DFT results

Crystal; Symmetry; Case; Theory; Remark; Result
aluminum arsenide; F4̄3m; O_As at the Al core of the 30° Shockley partial dislocation, Burgers vector 1/6⟨112⟩, line along ⟨110⟩, glide plane (111), core structure: glide set, with its core atoms paired along the line, one defect per 16.1 Å of line; HSE06 on r2SCAN geometries; "the same calculation in r2SCAN missed its lab check in Si; includes the potential of a charged line, which depends on the cell"; "defect–dislocation binding energy at EF = EV + 0.86 eV, positive for attraction 1.11 eV; defect–dislocation binding energy at EF = EV + 1.83 eV, positive for attraction 1.03 eV"
Ga3AlP4; P-43m; Zn on Ga's site, an ordered alloy; DD-RSH-CAM; this method missed its lab check; "q_max (stable charge states) 0.00 e; lowest thermodynamically stable charge state -1 e"
Ga on Hf's site near the interface of amorphous HfO2 on amorphous InGaZnO4; -; 2.0 Å into the amorphous HfO2 from interface 2, at a site bonded to 6 O; HSE06; "one site in one model; a metastable level; this method missed its lab check; includes rebonding"; "vertical charge transition level above the VBM of amorphous InGaZnO₄ (charge 0 → -1) 3.29 eV; Franck-Condon shift in the final state of the 0 → -1 charge transition 2.29 eV; ΔQ (0/-1) 7.3 amu^½ Å"
pristine copper (111) substrate; -; "surface Cu atom (bonded to 9 Cu, and to Ga and I of the adsorbate; level with the adsorbate-free surface's top heavy atom) beside reacted GaI3 (split into GaI (on Cu) and 2 × I (on Cu)), coverage 1.14 per nm²"; r2SCAN on r2SCAN+rVV10 geometries; other products may be lower; "Bader effective charge of copper in the ground state 0.02 e; Bader charge on core-ionised Cu, counting the hole's positive charge 0.52 e"
4H-silicon carbide; -; antisite Si on the C sublattice adjacent to an interstitial F atom (Si_{C}–Fᵢ), 4H polytype, charge 0, spin 1/2, on the hexagonal site of C, about Cs symmetry, nucleus: Si with 3 C at 1.84 to 1.86 Å and 1 Si at 2.24 Å, 2.24 Å from the atom with the most spin; PBEsol on HSE06 geometries; this charge is never the stable one; N↑ − N↓ in the atom's Voronoi cell 0.190 electrons
tungstenite (tungsten disulfide); P6₃/mmc; C substitutional on S adjacent to a C substitutional on S (C_{S}–C_{S}), 2H polytype, at the measured lattice, charge -1, D3h symmetry, local vibrational mode: the 2nd highest of 5, shared by the defect's C and C, 2-fold degenerate; HSE06; -; ν_harm 700 cm^-1
(0001) surface of β-Si₃N₄ covered by 6.0 NH₂ and 6.0 NH per nm²; -; reaction N-H* + CoCp(CO)2 → N-Co(CO)2* + CpH (first ligand exchange), 1.50 nm² cell; r2SCAN+rVV10; not checked against measurements; "energy of adsorption before reaction, with negative values for bound states -0.57 eV; energy of reaction between isolated reactants and isolated products 1.75 eV; energy of the separated products relative to the separated reactants, at the best site found 1.00 eV; ΔE_rxn from the separated reactants to the adsorbed products, prior to desorption 1.22 eV; energy required to desorb the gaseous product 0.53 eV"
orthorhombic Hf₀.₅Zr₀.₅O₂ sandwiched between two TiN(111) electrodes with 5.6 extra O/nm²; -; "Hf atom (bonded to 6 O at 2.05 to 2.37 Å and 1 N at 2.09 Å; bonded to the added N; 2.8 Å into the orthorhombic Hf0.5Zr0.5O2 from the electrode's outer plane that the polarization points towards) at interstitial N (1.5 Å outside the electrode's outer plane that the polarization points towards) in a stack"; r2SCAN ΔSCF; "atoms' shifts narrowly missed their lab check; one small model of the interface; the oxide has a head-to-head domain wall; includes a wider rearrangement of the stack; without the defect, a final state screened by an electron from the metal, up to 1 eV under the poorly screened one; a final state screened by an electron from the metal, up to 1 eV under the poorly screened one; the frozen core made Hf's shifts 21% too large in test molecules"; EB(Hf 4f, with defect) − EB(Hf 4f, same atom without defect) -0.47 eV
amorphous In-Ga-O with In:Ga = 1:2; -; "Ga atom (bonded to 5 O; 3.56 Å from the defect) at interstitial H (charge +1; as a hydroxyl; nearest metals Ga at 2.3 Å, Ga at 2.4 Å, In at 2.8 Å, Ga at 3.0 Å and Ga at 3.0 Å)"; HSE06 on r2SCAN geometries; "such values missed their lab check; a learned potential made the glass; the sign means little, as η is near 1"; C_Q(⁷¹Ga) -9.6 MHz
layered hexagonal (held flat) GaN with Be on 16.7% of the cation sites and Si on 16.7% of the cation sites; -; stress-free, one quasi-random Ga32Be8Si8N48 cell; r2SCAN; not checked against measurements; "lattice constant a 3.186 angstrom; lattice constant c 4.730 angstrom"
monoclinic hafnia; P2₁/c; In substitutional on Hf adjacent to a Nb substitutional on Hf (In_{Hf}–Nb_{Hf}), net spin 0 μB at charge 0 and 1 μB at charge -1; r2SCAN; this method missed its lab check; "(0/-1) defect level above the top of the valence band 3.38 eV; (0/-1) defect level below the bottom of the conduction band 1.21 eV"
free-standing (010) slab of polar orthorhombic (Pca21) Hf₀.₅Zr₀.₅O₂ with 6 cation layers; -; polar axis c, Hf and Zr in alternate planes, 2×1 cell, bare, doped with 1 Sr for Hf and 1 O vacancy per 53 Å² cell, dopants in the outermost cation layer; LDA on r2SCAN+rVV10 geometries; "the same calculation in r2SCAN+rVV10 missed its lab check; includes a lasting rearrangement of the host with the dopants in the middle; includes a rearrangement of a face with the dopants in the middle"; E_seg, energy with the dopant at the segregated site minus that with it at the film center -1.058 eV per Sr
single Ar atom inserted into amorphous Ta₃₆Si₁₄N₅₀; -; in one cell, at the highest saddle of the easiest endless path, with nearby atoms N 2.44, N 2.45, Ta 2.48, Ta 2.55, Si 2.59, N 2.63, Si 2.67, N 2.74, N 2.76, Ta 2.95, Ta 3.01 Å away, without zero-point energy; r2SCAN; "not checked against measurements; one hop may have a higher saddle; for H in metallic glasses such barriers are mostly above the measured ones; a learned potential made the glass"; "activation energy for argon permeation per atom, relative to the gas 7.79 eV; activation energy of the diffusion coefficient 4.58 eV"
ordered In₀.₂₅Al₀.₇₅As; P4̄3m; Sr substitutional on Al (Sr_{Al}), an ordered alloy, with the pure elements as reservoirs; rev-vdW-DF2 with HSE06 band edges; "not converged with the cell's size; not checked against measurements"; "energy of defect formation with the Fermi level at the gap centre 0.93 eV; q minimizing the formation energy E_f(q) at EF = Eg/2 above the VBM -1 e"
wurtzite gallium nitride; -; Li substitutional on Ga adjacent to a Zn substitutional on Ga (Li_{Ga}–Zn_{Ga}), in its lowest form at each charge; HSE06; "the pair may not be bound; not checked against measurements"; "Ω_rel for q = -2 with EF at the valence-band maximum 4.3 Å³; defect relaxation volume in charge state -2 at EF = E_CBM -7.9 Å³; change in formation energy per unit tensile biaxial strain in the (001) plane for charge state -2 with the Fermi level at the valence band maximum -47 meV/%; minimum ∂E_form/∂ε over orientations, uniaxial tension along [100] with lateral relaxation, charge state -2, Fermi level at Ev -26 meV/%; max. dE_f/dε over orientations (uniaxial stress ∥ [100], tensile ε > 0, q = -2, EF = E_VBM) -11 meV/%"
diamond cubic silicon; -; substitutional C adjacent to an interstitial Na atom (C_{Si}–Naᵢ), net spin 1 μB at charge 0 and 0 μB at charge -1; DD-r2SCAN; "one charge is never the lowest (negative U); the pair isn't bound at some charges"; "(0/-1) defect level above the top of the valence band 0.77 eV; (0/-1) defect level below the bottom of the conduction band 0.38 eV"